PBEsol ΔSCF on r2SCAN+rVV10 geometries run on hydroxylated α-Al2O3 (0001) facet with bridge-bonded OH at a surface concentration of 15.3/nm², Ir atom (in a molecule with no bond to the surface; bonded to 6 O) of intact adsorbed Ir(acac)3, adsorbed at a surface density of 0.73 × 10¹⁴ per cm² (remark: not checked against measurements; less sure for a transition metal in a compound) finished: core-level Ir 4f7/2 binding-energy shift (relative to Ir bonded to 6 O in gaseous Ir(acac)3) = -0.51 eV
harmonic transition-state theory on r2SCAN+rVV10//rev-vdW-DF2 run on reaction MoO2(acac)2* + O* → MoO2(CH3C(O)CHC(CH2)O)(acac)* + OH* on Mo(321) precovered with 7.8 O per nm², 1.67 nm² cell, acac: acetylacetonate (remark: the same calculation in rev-vdW-DF2 missed its lab check on clean surfaces' barriers; the layer rearranges into a higher form than its reference, and a lower one may exist; no saddle, and the path may rise further; may be too fast, as any rise to the separated fragments isn't counted) finished: log10 of the forward rate coefficient in s⁻¹ per surface site at 200 °C, for unit coverages of the reactants = -4.1, log10 of the forward rate coefficient in s⁻¹ per surface site at 300 °C, for unit coverages of the reactants = -1.6, log10 of the forward rate coefficient in s⁻¹ per surface site at 400 °C, for unit coverages of the reactants = 0.2
HSE06 on r2SCAN geometries run on amorphous indium zinc oxide with an atomic In:Zn ratio of 1:1, Zn atom (bonded to 4 O at 1.92 to 2.07 Å), pristine structure from quench run 5 (remark: such values missed their lab check; a learned potential made the glass; the sign means little, as η is near 1) finished: ⁶⁷Zn quadrupolar coupling constant C_Q = -18.6 MHz
rev-vdW-DF2 run on oxygen interstitial in the subsurface region of Pt(111), 10.6 O/nm² adlayer (5 per cell), weakest-bound atom placed in its most stable position 2.15 to 4.3 Å beneath the surface, all others adsorbed (remark: this method missed its lab check on pure metals; the layer reconstructs the surface, and other reconstructions may be lower; a whole plane shifted sideways, so it may depend on the slab's size; metastable, as a structure with a displaced host atom lies lower) finished: energy difference ΔE with respect to O at the surface adsorption site = 1.56 eV
PBE0-D3(BJ)//ωB97X-D3(BJ) run on reaction of MoOCl3 with N2H4 to form MoO(NH2NH)Cl2 and HCl in the gas phase (remark: the same calculation in ωB97M-V missed its lab check on transition metals' reaction enthalpies) finished: ΔH_rxn at 298 K = -28.9 kJ mol⁻¹
r2SCAN+rVV10 run on non-crystalline GeSe, reaction Ge-Se + HF → Ge-F + H-Se of one molecule with one Ge-Se bond, at one 2.37 Å bond picked as typical, with the attacked Ge bonded to 2 Se and 2 Ge, and the leaving Se to 2 Ge at an angle of 107° to the bond, at the transition state (remark: a learned potential made the glass) finished: net charge on the attacked Ge by Bader partitioning = 0.69 e, Bader charge of the leaving selenium = -0.21 e, atoms-in-molecules (AIM) net charge of the molecule's fluorine = -0.81 e, Bader charge of the transferred hydrogen = -0.01 e
hybrid DFT (HSE06) run on HfSiO4 [I41/amd, No. 141], antisite Si on the Hf sublattice paired with antisite Si on the Hf sublattice, energetically preferred configuration in each charge state (remark: not checked against measurements) finished: relaxation volume of the defect with charge 0 = -10.0 Å³, slope of the defect formation energy versus biaxial strain in the (001) plane (tensile positive) for charge state 0 = 77 meV/%, rate of change of the formation energy with uniaxial-stress tensile strain along [100], q = 0, lowest value over orientations = -136 meV/%, dE_f/dε for uniaxial stress ∥ [100] (ε > 0 in tension, q = 0, max. over orientations) = 209 meV/%
HSE06 (relaxed in HSE06) + transition-state theory with r2SCAN prefactors run on F on O's site in amorphous In-Ga-Zn oxide (In:Ga:Zn = 1:1:4), mean over sites (remark: a learned potential made the glass; not checked against measurements; a lower hop is often missed; one hop doesn't show how mobile it is) finished: log10 k_hop for F relocating by its lowest-barrier hop, k in s⁻¹, q = +1, 100 °C = -6.5, log10 k_hop for F relocating by its lowest-barrier hop, k in s⁻¹, q = +1, 250 °C = -0.7, log10 k_hop for F relocating by its lowest-barrier hop, k in s⁻¹, q = +1, 400 °C = 2.4
ωB97M-V/SMD//B3LYP-D4 with no outer waters run on aqueous equilibrium [Co(NO3)2(H2O)3] + NO3⁻ ⇌ [Co(NO3)3(H2O)3]⁻, ligand, in any protonation state: nitrate (remark: this method missed its lab check; the method's mean absolute error on like measurements is 9.3 log units) finished: base-10 logarithm of the binding constant K at 25 °C = -0.6, ΔrG° at 25 °C = 3.2 kJ mol⁻¹
DD-PBE0 on HSE06 geometries run on c-In2O3, substitutional Pd impurity at the In site, charge 0, spin 1/2, on the In site with 6 O at a mean 2.18 Å, about Ci symmetry, nucleus: In with 6 O at 2.14 to 2.24 Å, 3.35 Å from the atom with the most spin, mean of 2 alike, the higher in axial coupling's size of 2 such (remark: rough, as it's sensitive to the k-mesh; the isotropic part lacks core polarization) finished: A_iso(¹¹⁵In) = -31.5 MHz, ¹¹⁵In anisotropic HF coupling A_aniso (A∥ = A_iso + 2A_aniso) = 1.04 MHz
ωB97M-V//ωB97X-D3(BJ) run on gas-phase dissociation PdCl2(tmeda)⁻ → PdCl(tmeda) + Cl⁻, tmeda: tetramethylethylenediamine (remark: not checked against measurements) finished: D(0 K) = 1.13 eV
r2SCAN+rVV10 run on Pca2₁ HfO2 with 6.25% Y on cation sites, compensated by vacancies on 1.56% of O sites, (001) film, -1% biaxial strain, Hf30Y2O63 SQS cell, homogeneous polarization switching via Pbcm with O crossing the cation planes finished: mean displacement of the anion sublattice relative to the cation sublattice = 0.700 Å, Z* of an anion averaged over its travel = -2.01 e
r2SCAN+rVV10 run on α-cristobalite SiO2(101) with 4.9 single silanols per nm², band of the C-O stretch of CO bonded to Ru (the higher in wavenumber of 2 such; one mode per cell) at the reacting site before the step O-Ru(C5H5)(CO)2* + H2O → O-Ru(OH)(CO)2* + CpH (earlier: RuCpEt(CO)2 binds at O-H and loses Et as C2H6), 1.6 nm² cell (remark: not checked against measurements) finished: infrared band strength per cell for out-of-plane polarisation = 0.1 km/mol
transition-state theory with Eckart tunneling on PBE0-D3(BJ)//ωB97X-D3(BJ) run on abstraction Al(C2H5)3(g) + Br(g) → Al(C2H4)(C2H5)2(g) + HBr(g) (remark: overstated, as the saddle lies below the reactants; the pair may be trapped as a complex) finished: log10 rate constant (cm3 molecule-1 s-1, 100 °C, high-P limit) = -9.7, log10 rate constant (cm3 molecule-1 s-1, 200 °C, high-P limit) = -10.1, log10 rate constant (cm3 molecule-1 s-1, 300 °C, high-P limit) = -10.4, log10 rate constant (cm3 molecule-1 s-1, 400 °C, high-P limit) = -10.6
r2SCAN-D4//ωB97X-D3(BJ) run on the gas-phase protolysis ScCp2Cl + HCOOH → Sc(HCOO)CpCl + CpH (remark: the same calculation in ωB97M-V missed its lab check on transition metals' reaction enthalpies) finished: ΔH_rxn at 298 K = -43.4 kJ mol⁻¹
a collision-limit estimate on CCSD(T)//PBE0-D3(BJ) run on the gas-phase reaction Li(OAc) → Li + OAc (remark: not checked against measurements; the program warned about an electronic state) finished: log10 of the upper limit to the high-pressure-limit rate constant (s⁻¹) at 200 °C = -39.6, log10 of the upper limit to the high-pressure-limit rate constant (s⁻¹) at 300 °C = -29.8, log10 of the upper limit to the high-pressure-limit rate constant (s⁻¹) at 400 °C = -22.9
ωB97X-D3(BJ) run on the reactant complex of the gas-phase abstraction Ru(CH3)Cp(CO)2 + Cl → Ru(CH2)Cp(CO)2 + HCl, doublet finished: S − S(separated reactants) at 298 K and 1 bar = -107.8 J/(mol K), Ru–Cl distance for the extra bond between the two reactants = 2.74 Å, Ru-Cl MBO (additional reactant–reactant bond) = 0.55, Hirshfeld charge of the first reactant fragment = 0.35 e, Nα − Nβ on the first reactant fragment = 0.70
RPBE-D3(0) on r2SCAN+rVV10 geometries run on single F atom with free-standing graphene containing one Stone-Wales defect, at the transition state for permeation (remark: bonds of the sheet break open) finished: total magnetic moment = 0.99 μB
HSE06-D3(BJ)//r2SCAN+rVV10 run on hydroxylated anatase TiO2(001), with 4.7 terminal OH per nm², reaction (O)2Ti(OiPr)2* + H2O → (O)2Ti(OH)(OiPr)* + iPrOH (co-reactant's ligand exchange; following O-H* + Ti(OiPr)4 → O-Ti(OiPr)3* + iPrOH and then O-H* + O-Ti(OiPr)3* → (O)2Ti(OiPr)2* + iPrOH; the grafted Ti is bonded to two O of the surface), 1.28 nm² cell (remark: not checked against measurements) finished: binding energy before reaction (negative if bound) = -0.57 eV, ΔE_rxn from the separated reactants to the separated products = 0.33 eV, product-complex energy relative to the separated reactants (products adsorbed, not yet desorbed) = -0.37 eV, energy cost of desorbing the gaseous product from the surface = 0.70 eV
r2SCAN on HSE06 geometries run on wurtzite AlN, substitutional Zn impurity at the Al site paired with a substitutional Ca impurity at the Al site, charge +1, spin 3/2, about Cs symmetry, nucleus: Al with 4 N at 1.85 to 1.95 Å, 1.95 Å from the atom with the most spin, mean of 2 alike (remark: a state with opposed spins is lower; the ground state is unsure) finished: ²⁷Al nuclear quadrupole coupling constant (NQCC) = 9.84 MHz, Voronoi atomic spin population ρ = -0.003 electrons
LAK on r2SCAN geometries run on amorphous indium gallium oxide with an atomic In:Ga ratio of 1:1, In atom (bonded to 5 O; to 6 O without the defect; 1.98 Å from the defect) at an O vacancy (charge 0; the missing O was bonded to 3 In and 1 Ga; nearest metals In at 1.7 Å, In at 2.0 Å, In at 2.4 Å, Ga at 2.4 Å and Ga at 3.4 Å) (remark: such values missed their lab check, which had only other elements; a learned potential made the glass) finished: ¹¹⁵In NMR quadrupolar coupling parameter C_Q = -168 MHz
LC-ωPBE-D3(BJ)/SMD//B3LYP-D4 run on the aqueous cleavage of the Si-N bond of Si(NH2)F2-NHSiH3 (a cluster model of silicon nitride) by H3PO4 with H3O⁺, 3 further explicit waters, etchant at 1 mol/L, its parts already together, an alternative to the lowest path found, associative path (remark: this method missed its lab check; ωB97M-V's Si-N barriers are far below those from measured etch rates) finished: Gibbs free energy of activation ΔG‡ at 25 °C for the greatest climb from the reactants or any previously reached minimum = 58.6 kJ mol⁻¹
transition-state theory with Eckart tunneling on ωB97M-V//ωB97X-D3(BJ) run on HfI4 + HN(CH3)2 → Hf(N(CH3)2)I3 + HI (protonolysis, gas phase) (remark: this method missed its lab check on rates) finished: log10 rate constant (cm3 molecule-1 s-1, 100 °C, high-P limit) = -20.8, log10 rate constant (cm3 molecule-1 s-1, 200 °C, high-P limit) = -19.3, log10 rate constant (cm3 molecule-1 s-1, 300 °C, high-P limit) = -18.3, log10 rate constant (cm3 molecule-1 s-1, 400 °C, high-P limit) = -17.6
PBEsol on rescaled r2SCAN geometries run on additional F atom in a-W2C, gas-phase F2 in equilibrium with the half-filled most stable site, ideal-gas approximation, mean over simulation cells (remark: not checked against measurements; the glass itself settled at a site, which makes this unsure; a most stable site has a host atom moved to another place, and a lower one may have been missed; the search's rougher settings may have chosen the wrong site or path; a learned potential made the glass) finished: log₁₀(P_gas/1 bar) at T = 25 °C = -50.6, log₁₀(P_gas/1 bar) at T = 100 °C = -38.7, log₁₀(P_gas/1 bar) at T = 400 °C = -17.7